According to rev-vdW-DF2, the band of the wag of SiH2 bonded to two Si (one mode per cell) at the reacting site before the step H* + H* → H2(g) (with one atom from each of two neighbouring top atoms that aren't dimerised (SiH-H and GeH-H); each site atom also has an outer H) on Si(001)-(2×1) surface covered with adsorbed hydrogen (supercell cross-section 2.4 nm²) (remark: not checked against measurements) has an infrared intensity (per cell, field normal to the surface) of 0.0 km/mol. At the rev-vdW-DF2 level, the band of the N-H stretch of hydrogen-bonded NH bonded to two Si (the higher in wavenumber of 2 such; one mode per cell) at the reacting site after the step N-H* + Si(nPr)Cl3 → N-Si(nPr)Cl2* + HCl on β-Si$_3$N$_4$(0001) (NH$_2$: 6.0 nm⁻², NH: 6.0 nm⁻²) (supercell cross-section 1.5 nm²) (remark: not checked against measurements; the product may have lower forms) shows an infrared intensity (per cell, field normal to the surface) of 22 km/mol. According to PBEsol, the band of the O-H stretch of OH bonded to two Al (the lower in wavenumber of 2 such; one mode per cell) at the reacting site after the step O-H* + O-HfCl3* → (O)2HfCl2* + HCl (earlier: HfCl4 binds at O-H and loses Cl as HCl) on hydroxylated α-Al$_2$O$_3$(0001) with a bridging OH density of 15.3 nm⁻² (supercell cross-section 1.4 nm²) (remark: not checked against measurements; the product may have lower forms) has an infrared intensity (per cell, field normal to the surface) of 15 km/mol. At the PBEsol level, the band of the Si-O stretch of OH bonded to Hf and Si (mixed with the motion of the slab's own bonds; one mode per cell) at the reacting site after the step O-HfCl3* + N2H4 → O-HfCl2(NHNH2)* + HCl (earlier: HfCl4 binds at O-H and loses Cl as HCl) on α-cristobalite SiO$_2$(101) surface with 4.9 single silanol groups per nm² (supercell cross-section 1.6 nm²) (remark: not checked against measurements; the product may have lower forms) shows an infrared intensity (per cell, field normal to the surface) of 61 km/mol. According to PBEsol, the band of the Ge-Cl stretch of Cl bonded to Ge (one mode per cell) at the reacting site after the step HfCl4 → HfCl3* + Cl* on bare Ge(100), with buckled dimers (p(2×2)) (1.3 nm² cell) (remark: not checked against measurements; the product may have lower forms; rough, from few k-points) has an infrared intensity (per cell, summed over both in-plane directions) of 19 km/mol. At the PBEsol level, the band of the torsion of NH2 bonded to Ga (the 3rd highest in wavenumber of 4 such; 3 modes per cell) on GaN(0001) with three NH$_2$ and one NH$_3$ per four surface Ga atoms (one adsorbate on each) (supercell cross-section 1.0 nm²) (remark: not checked against measurements; the slab has an unscreened polarization field) shows an infrared intensity (per cell, field normal to the surface) of 1.0 km/mol.